First-principles data

According to GGA-PBEsol, Sn(Ag)× in SnAg3 (space group P63/mmc, no. 194) (calculated in a cell of 24 atoms) has a D(E) averaged from about 0.4 eV below to about 0.4 eV above E_F of 0.273 states/eV per atom. According to r²SCAN, the (100) surface plane of CdMgSSe (space group Pmn21, no. 31) (8.3 Å thick) has a surface energy of 0.45 J/m2. At the r²SCAN level, HfCo2Si2 (space group I4/mmm, no. 139) shows a cell length a of 3.699 Å and a length of lattice vector c of 9.552 Å. According to r²SCAN, the (010) surface plane of Bi2MnMgS4Cl2 (space group C2/m, no. 12) (7.7 Å thick) (remark: not the ground state) has a calculated energy gap of 1.72 eV. At the HISS level, the (100) surface of CoPdNi (space group C2/m) (15.9 Å film) shows a calculated energy gap of 0.00 eV. At the SOGGA level, Zr(Nb) in NbTlOF4 (space group C2, no. 5) (1 of 4 replaced) (remark: doubtful) shows a net μ_spin per cell of 0.160 μB and a largest on-site spin moment of 0.066 μB. At the HSE level, a neutral Zr-on-Hf antisite in Y2HfZrN4 (space group P2/m) (32-atom cell) shows a D(E) averaged from about 0.4 eV below to about 0.4 eV above E_F of 0.193 states/eV per atom. According to r²SCAN, In substituting for Ga (site 1 of 4) in Ga6P2As3Sb (space group Pmm2) (1 in 12) has a cell length a of 4.038 Å, a lattice constant b of 12.14 Å, a length of lattice vector c of 5.684 Å, an average of the 4 shortest interatomic distances from the doping site of 2.617 Å and a lattice volume change on a per-atom basis of 1.960 %. According to HSE, In(Fe) in L12 PtFe3 (space group Pm-3m, no. 221) (1 of 24 replaced) (remark: doubtful: the cells may differ in a second way, such as a distortion that only some of them made, so their differences needn't come from the stated change) has a D(E) averaged from about 0.4 eV below to about 0.4 eV above E_F of 0.361 states/eV per atom, a DOS spin polarization near E_F of -43.88 %, a net μ_spin per cell of 74.38 μB and a largest on-site spin moment of 3.472 μB. At the DFT-LDA level, the (11-20) surface of Ti2Co2NiSi4 (space group P-3m1) (3.8 Å film) shows a work function of 4.09 eV. According to PET-OMat-S (machine-learned potential), Ni6Si7Ge (space group Pm) has a B_0 of 151 GPa. According to GGA-PBEsol, CrB-type YGe has a formation energy from the elements of -0.98 eV/atom. At the HISS level, GaMnZr2Hf3Sb2 (space group Amm2, no. 38) shows a D(E) averaged from about 0.4 eV below to about 0.4 eV above E_F of 0.341 states/eV per atom, a DOS spin polarization near E_F of -10.76 % and a largest on-site spin moment of 4.570 μB. At the PET-OMat-S (machine-learned potential) level, Pd(La)× in Pd7La (space group Fm-3m, no. 225) (Pd-rich limit, 32-atom supercell) shows an E_f of 0.79 eV. At the DFT-LDA level, the (110) surface plane of Zn3PdRh2 (space group P4/mmm, no. 123) (8.4 Å thick) (remark: doubtful: it includes the strain energy of another functional's geometry) shows a surface energy of 2.29 J/m2. According to r2SCAN+D3(BJ)-ATM, the (11-20) surface plane of Ga2ZnAu2La (space group P-3m1, no. 164) (8.8 Å thick) has a surface energy of 1.18 J/m2.